First-principles data

Formula & Case & Theory & Remark & C_Q (e²qQ/h) of ¹¹⁵In [MHz] \\
\hline
amorphous In-Ga-Zn oxide (In:Ga:Zn = 2:3:1) & In atom (bonded to 5 O at 2.13 to 2.19 Å), defect-free, quenched sample 2 & LAK on r²SCAN geometries & such values missed their lab check, which had only other elements; a learned potential made the glass & 194 \\